Within transition-state theory on r2SCAN+rVV10, the reaction [C3H7O]* + HfCl4 → Cl* + [C3H7O]HfCl3 at a full inhibitor layer of isopropanol (bound by iPrOH + OH* → C3H7O* + H2O; 5.0 per nm²) on a-HfO2 with an OH site density of 6.7 sites/nm² (A = 1.19 nm², P = 10 Pa) (remark: not checked against measurements; from a constrained structure, not a true saddle; one patch of a glass that a learned potential made; other bonds change too; the top may be a constrained point on the way into the layer; with estimated vibrations) is found to have a k_B T² d ln k/dT for the reaction from the adsorbed state at 250 °C of 0.85 eV, a log10(ν / s⁻¹) of the reaction out of the adsorbed state at 250 °C of 11.6, a log10 of the surface reaction rate constant relative to the adsorbed state, k in s⁻¹, T = 250 °C of 3.4, a lg(k_rev/s⁻¹), T = 250 °C of 3.1 and a log10 of the reactive uptake coefficient at 250 °C of -9.8.